Calculated properties

| Formula | Space group | Case | Theory | Remark | Result |
|---|---|---|---|---|---|
| LiRuSb₂O₆ | No. 146 | on the lattice of LiRuBi2O6 | HSE06 | doubtful: a missing or small moment may come from starting with too little spin, or none | electronic density of states near the Fermi level (within about 0.2 eV) 0.301 states/eV per atom |
| ZrIn₃ | No. 139 | +2.4% biaxial strain in the (001) plane, other dimensions held | PBEsol | - | electronic density of states near the Fermi level (within about 0.2 eV) 0.411 states/eV per atom; average Fermi velocity 5.689 10⁵ m/s; strain energy Es 16.46 meV per atom; average in-plane stress (σxx + σyy)/2 (tensile > 0) 4.653 GPa |
| Ti₂AgAl₃ | No. 65 | - | vdW-DF3-opt1 | - | electronic density of states near the Fermi level (within about 0.2 eV) 0.528 states/eV per atom |
| TaMo₅ | No. 10 | - | LDA (VWN) | - | electronic density of states near the Fermi level (within about 0.2 eV) 0.512 states/eV per atom |
| TaSi2 | Cmcm | - | OFR2 | - | electronic density of states near the Fermi level (within about 0.2 eV) 0.391 states/eV per atom |
| Mg₂CdN₂ | No. 139 | on the lattice of Mg2ZnN2 | r2SCAN-L | - | electronic density of states near the Fermi level (within about 0.2 eV) 0.152 states/eV per atom |
| Nb₂PtAl₃ | No. 65 | - | r2SCAN | - | electronic density of states near the Fermi level (within about 0.2 eV) 0.323 states/eV per atom |
| indium trihydride | No. 71 | - | r2SCAN+D3(BJ) | - | electronic density of states near the Fermi level (within about 0.2 eV) 0.152 states/eV per atom; average Fermi velocity 3.958 10⁵ m/s |